Calculated properties

the gas-phase bond fission of C$_{2}$F$_{5}$I yielding CF$_{3}$CFI + F (parent molecule: pentafluoroiodoethane) was studied in B2GP-PLYP-D3(BJ)//ωB97X-D3(BJ) (remark: not checked against measurements), where its bond cleavage energy at 0 K equals 4.76 eV. the gas-phase dissociation Ir(CO)2 → Ir(CO) + CO was studied in ωB97M-V//ωB97X-D3(BJ) (remark: not checked against measurements), where its bond cleavage energy at 0 K equals 1.97 eV. Within B2GP-PLYP-D3(BJ)//ωB97X-D3(BJ), the gas-phase dissociation Pt(cod) → Pt + cod (cod: 1,5-cyclooctadiene) (remark: not checked against measurements; a ground state's spin is unsure) is found to have a bond cleavage energy at 0 K of 2.74 eV. Within PBE0-D3(BJ)//ωB97X-D3(BJ), the gas-phase dissociation MgCl(SMe) → MgCl + SMe (remark: not checked against measurements) is found to have a bond cleavage energy at 0 K of 3.03 eV. Within ωB97M-V//ωB97X-D3(BJ), gas-phase Bi(NH$_{2}$)$_{2}$ fragmentation yielding Bi(NH$_{2}$) and NH$_{2}$ (remark: not checked against measurements) is found to have a bond cleavage energy at 0 K of 1.98 eV. Within B2GP-PLYP-D3(BJ)//ωB97X-D3(BJ), the gas-phase dissociation AsH2Me → AsH2 + CH3 (remark: not checked against measurements) is found to have a bond cleavage energy at 0 K of 2.58 eV. Within r²SCAN-D4//ωB97X-D3(BJ), the gas-phase dissociation C2HF → CF + CH (parent molecule: fluoroacetylene) (remark: not checked against measurements) is found to have a bond cleavage energy at 0 K of 7.58 eV. Within PBE0-D3(BJ)//ωB97X-D3(BJ), the gas-phase diatomic XeF dissociating to Xe + F (remark: not checked against measurements) is found to have a bond cleavage energy at 0 K of 0.38 eV.